| Formula | Space group | Method | Wavenumber of the lowest-lying optical phonon at the Brillouin zone centre (negative if imaginary) [cm⁻¹] | Mean electronic dielectric constant ε_∞ | Polarization-averaged long-wavelength refractive index |
|---|---|---|---|---|---|
| monoclinic ordered PbMg₀.₅Zn₀.₅S₂ | Pm, no. 6 | GGA-PBEsol | 22.59 | 6.561 | 2.561 |